{"formula": "monoclinic AgTaWMo intermetallic", "sg": "Pm, No. 6", "xc": "r2SCAN", "mean distance from the Ag site to its 14 nearest neighbours [Å]": 2.991}
{"formula": "tetragonal CaRb2Cl2I2", "sg": "I4/mmm, No. 139", "case": "+1% biaxial strain in the (001) plane", "xc": "PBEsol", "computed band gap [eV]": 4.06}
{"formula": "tetragonal PdNi2Ga intermetallic", "sg": "P4/mmm, No. 123", "case": "-0.8% biaxial strain in the (110) plane", "xc": "PBEsol", "volume [Å³ per atom]": 12.1}
{"formula": "NaLiGa2Se4", "sg": "I-4", "xc": "r2SCAN", "hole mass (harmonic mean over directions) [m_e]": 0.554}
{"formula": "orthorhombic CoMo3 intermetallic", "sg": "Immm, No. 71", "case": "+0.5% uniaxial strain along [001]", "xc": "r2SCAN", "lowest optical phonon at the zone centre (negative if imaginary) [cm⁻¹]": 154.4}
{"formula": "tetragonal Co2Pt8ZnCd intermetallic", "sg": "I4/mmm, No. 139", "xc": "PBEsol", "density of states within about 0.4 eV of the Fermi level [states/eV per atom]": 0.835, "spin polarisation near the Fermi level [%]": -26.15, "shear modulus (Hill average) [GPa]": 87.49, "Young's modulus (Hill average) [GPa]": 233.9, "highest zone-centre vibration of the computed cell [cm⁻¹]": 249.7, "largest spin moment on one atom [μB]": 1.997}
{"formula": "trigonal titanium tin carbide TiSn3C4", "sg": "P3m1, No. 156", "xc": "r2SCAN", "energy of formation [eV per atom]": 0.46}
{"formula": "tetragonal In2Au4PBi", "sg": "I4/mmm, No. 139", "xc": "PBEsol", "energy of formation [eV per atom]": 0.03}
{"formula": "NiAs-type TiAs", "case": "+4.5% shear strain between [11-20] and [1-100]", "xc": "HSE12s", "density of states within about 0.2 eV of the Fermi level [states/eV per atom]": 0.570, "mean Fermi velocity [10⁵ m/s]": 3.159}
{"formula": "monoclinic SnLiCsBr4Cl2", "sg": "C2, No. 5", "case": "-2% biaxial strain in the (001) plane", "xc": "HSE06", "lattice constant a [Å]": 6.684, "lattice constant b [Å]": 11.76, "lattice constant c [Å]": 8.187, "density [g/cm³]": 3.352, "mean distance to the nearest neighbour [Å]": 2.641, "shortest distance from Br to its first shell of neighbours [Å]": 2.605}
{"formula": "monoclinic Sb2Te2O7", "sg": "C2/m, No. 12", "xc": "MACE-MPA-0 (machine-learned potential)", "volume [Å³ per atom]": 17.1}
{"formula": "trigonal Co3PtNi2 intermetallic", "sg": "P3m1, No. 156", "xc": "LAK", "density of states within about 0.2 eV of the Fermi level [states/eV per atom]": 0.819, "spin polarisation near the Fermi level [%]": -68.98, "largest spin moment on one atom [μB]": 2.031}
{"formula": "orthorhombic Ni4Mg2AsP3", "sg": "Amm2, No. 38", "case": "+1.8% shear strain between [100] and [001]", "xc": "PBEsol", "remark": "without LO-TO splitting", "top optical phonon [cm⁻¹]": 493}
{"formula": "trigonal copper zirconium phosphide Cu2ZrP2", "sg": "P-3m1, No. 164", "case": "+3% uniaxial strain along [0001]", "xc": "MS-PBEl", "volume [Å³ per atom]": 15.6}
{"formula": "Zr4VWN6", "sg": "C2/m", "xc": "r2SCAN", "remark": "not the ground state", "net moment [μB per atom]": 0.21}
{"formula": "trigonal Ni2Ga2Al intermetallic", "sg": "P-3m1, No. 164", "xc": "GAM", "volume [Å³ per atom]": 14.0}